EtOH adsorbed on α-quartz SiO2(0001) with 9.7 geminal silanols per nm², coverage 0.70 per nm², intact by RPBE-D3//r2SCAN+rVV10 (remark: the same calculation in r2SCAN+rVV10 missed its lab check) → electronic adsorption energy ΔE_ads, exothermic negative -0.55 eV
SiMe2(NMe2)2 adsorbed on hydroxylated monoclinic HfO2(-111), with 2.3 terminal OH and 2.3 bridging OH per nm², coverage 0.76 × 10¹⁴ cm⁻², molecular state by RPBE-D3//r2SCAN+rVV10 (remark: not checked against measurements) → electronic adsorption energy ΔE_ads, exothermic negative -1.21 eV